Simulation summary

Task: estimate the DFT (r2SCAN) result for Ag5HgSbO6 (No. 163).
Answer: reflectance at 450 nm 24 %, reflectance at 550 nm 24 %, reflectance at 633 nm 23 % and reflectance at 650 nm 24 %